DFT results

[GW (G0W0 from r2SCAN)] MgBa3C4N8 in R-3m, no. 166: theoretical band gap Eg = 4.29 eV
[N12] Ba2CrSbO6 in Fm-3m (remark: doubtful: the gap is so narrow that the bands may be crossed or inverted): theoretical band gap Eg = 0.13 eV
[PET-MAD-S 1.6 (machine-learned potential)] HfWCS in P-6m2: bulk modulus K = 171 GPa
[PET-OMat-S (machine-learned potential)] TiNbV4 in F-43m: E_form = 0.00 eV atom⁻¹
[HSE06+D3(BJ)] WNb3S8 in C2/m, no. 12: density of states within about 0.4 eV of the Fermi energy = 0.389 states/eV per atom
[r2SCAN+rVV10] Ge2IBr3 in P-3m1: D_calc = 4.580 g/cm3, nearest-neighbor distance averaged over all atoms = 2.846 Å, lattice constant a = 8.086 Å, c-axis length = 6.555 Å, average distance from I to its 3 nearest neighbors = 2.982 Å, average distance from Br to its 3 nearest neighbors = 2.820 Å
[PBEsol] GaInTi2 in P4/mmm, no. 123: mean atomic volume = 16.8 Å³/atom
[r2SCAN] Ni10SnMn in C2/m, no. 12: mean atomic volume = 11.5 Å³/atom